{"compound": "gas-phase ion-pair formation e⁻ + ZrMe3 → ZrMe2⁺ + CH3⁻ + e⁻", "method": "PBE0-D3(BJ)//ωB97X-D3(BJ)", "remark": "not checked against measurements", "0 K thermochemical limit for the reaction [eV]": 9.36}
{"compound": "gaseous SnMe3(dmp)", "system": "name: (3-dimethylaminopropyl)trimethyltin", "method": "ωB97X-D3(BJ)", "zero-point energy [eV]": 7.565}
{"compound": "initially bare TiN(100), after replacing 5.6 N per nm² by 2 O each", "system": "removal of one surface atom as TiO2(g), lateral cell area of 0.71 nm²", "method": "rev-vdW-DF2//r2SCAN+rVV10", "remark": "not checked against measurements; a rebuilt layer, which a real surface needn't reach; an upper bound", "ΔE_removal at the most favorable site found, with any ligands drawn from the surface [eV]": 7.32}
{"compound": "gaseous GeCl3(SMe)", "system": "name: trichloro(methanethiolato)germane", "method": "ωB97M-V//ωB97X-D3(BJ)", "Cl-centred 3p character of the orbital holding the additional electron in the structurally relaxed anion [%]": 42, "Ge-centred 4s character of the orbital holding the additional electron in the structurally relaxed anion [%]": 28, "Ge-centred 4p character of the orbital holding the additional electron in the structurally relaxed anion [%]": 16, "S-centred 3p character of the orbital holding the additional electron in the structurally relaxed anion [%]": 9, "root-mean-square orbital radius r_rms of the excess electron (relaxed anion) [Å]": 2.3}
{"compound": "heavily doped Ge (Fd-3m) with As substituting for 1.85% of the host atoms (8.1×10²⁰ cm⁻³)", "system": "periodic dopants in the neutral charge state, undoped r2SCAN lattice vectors, spin-orbit effects omitted, bottom of the conduction band taken at L", "method": "HSE06 on r2SCAN geometries", "remark": "this method missed its lab check; the band edge that is followed isn't the host's outermost in this method", "calculated bandgap shift upon doping, measured between the host-like band edges [eV]": -0.088}
{"compound": "M-phase (P21/c) HfO2 (011) film with 12 layers of metal ions and vacuum on both sides", "system": "before adsorption", "method": "one-shot HSE06 on r2SCAN+rVV10 orbitals and geometries", "remark": "not checked against measurements; the k-mesh can miss a band edge", "E_vac − E_VBM averaged over both surfaces [eV]": 7.10, "EA (average of both surfaces) [eV]": 1.60, "calculated energy band gap (counting any surface states) [eV]": 5.50}
{"compound": "amorphous In-Ga-Zn oxide (In:Ga:Zn = 1:3:2)", "system": "O atom (of a hydroxyl; neighbours Ga at 1.99 Å (which has 5 O), Ga at 2.00 Å (4 O), In at 2.44 Å (6 O); H at 0.970 Å; 0.97 Å from the defect) at interstitial H (charge +1; as a hydroxyl; nearest metals Ga at 2.5 Å, Ga at 2.6 Å, In at 2.9 Å, In at 3.3 Å and Zn at 3.5 Å)", "method": "LAK ΔSCF on r2SCAN geometries", "remark": "a learned potential made the glass; without the cell's charged background, about 0.2 eV higher per unit of positive charge", "XPS chemical shift ΔE_b of the O 1s level relative to its mean in the defect-free film [eV]": 2.43}
{"compound": "vasilite (Pd16S7)", "system": "at the r2SCAN equilibrium geometry", "method": "HSE", "⟨v_F⟩ [×10⁵ m/s]": 2.28}